formula, system, functional, remark, energy change on moving Al from the slab center to the given site (negative if downhill) [eV per Al]
"anatase TiO2 (101) (bulk I41/amd, free-standing slab, 6 cation layers)", "2 × 1 lateral supercell, no passivation, Al_Ti ×1 and F_O ×1 per 39 Å² cell, dopants in the second cation plane", one-shot HSE06 on r²SCAN+rVV10 orbitals and geometries, the same calculation in r2SCAN+rVV10 missed its lab check, -0.047
"slab model of the monoclinic ZrO2 (111) surface (P21/c, free-standing, 6 cation layers)", "Al-doped in the top cation layer, 2 Al on Zr sites and 1 oxygen vacancy per 49 Å², unpassivated", PBEsol on r²SCAN+rVV10 geometries, the same calculation in r2SCAN+rVV10 missed its lab check, -0.760